DSH predicts that InGaAlAs3 (C2221, #20) has a calculated smallest direct gap of 1.591 eV. LDA gives SrCaNI (P63mc) a calculated smallest direct gap of 2.159 eV. GW (G0W0@HSE06) predicts that chalcopyrite CuAlSe2 has a calculated smallest direct gap of 2.370 eV. In the lab, it shows a band gap of 2.67 eV (chalcopyrite, 298 K). r2SCAN+D3(BJ) predicts that ordered ZnS0.6Se0.4 (I-4m2, #119) has a calculated smallest direct gap of 2.235 eV. HSE06 gives ordered Ba0.5Sr0.5As (P-6m2, #187) (lattice parameters set to BaCaAs2 values) a calculated smallest direct gap of 1.167 eV. B3LYP predicts that ordered Cd0.25Hg0.25Zn0.5S (P3m1, #156) has a calculated smallest direct gap of 1.995 eV. DSH predicts that Zr3SSe5 (P3m1, #156) (-1% (0001) biaxial strain) has a calculated smallest direct gap of 1.804 eV. HSE06+D3(BJ) predicts that Sb2Se3 (P-3m1, #164) has a calculated smallest direct gap of 0.241 eV. Experiment gives Sb2Se3 (orthorhombic, Pnma) a smallest direct gap of 1.17 eV (298 K). HSE06 gives ordered In0.5Ga0.5As0.25P0.5Sb0.25 (P2, #3) (pressure: 1.5 GPa) a calculated smallest direct gap of 0.686 eV. HISS+SOC predicts that Y2ZnGeO6 (R3, #146) has a calculated smallest direct gap of 6.502 eV, a shear modulus (VRH average) of 69.11 GPa, a Young's modulus (Voigt–Reuss–Hill average) of 177.6 GPa, a C11 of 318.7 GPa, a C12 of 161.9 GPa and a C13 of 72.58 GPa. HSE06 gives Ga3PAsBi (Imm2, #44) (lattice parameters set to Ga3PAsSb values) a calculated smallest direct gap of 0.535 eV. mTASK predicts that ordered KBeP0.5As0.5 (P-6m2, #187) has a calculated smallest direct gap of 3.487 eV. GW (G0W0@r2SCAN) predicts that Sc2CuAgSn2S6 (Cm) (-1% uniaxial strain along [100]) has a calculated smallest direct gap of 2.232 eV. HSE06 predicts that CsKS (R-3m) has a calculated smallest direct gap of 3.251 eV and a hole effective mass (harmonic mean over directions) of 3.219 mₑ. GW (G0W0@r2SCAN) gives ordered Mg0.25Cd0.75Te (P3m1, #156) a calculated smallest direct gap of 2.075 eV. HSE06 predicts that pyrochlore Lu2Ti2O7 (Fd-3m) (+1% uniaxial strain along [001]) has a calculated smallest direct gap of 4.313 eV.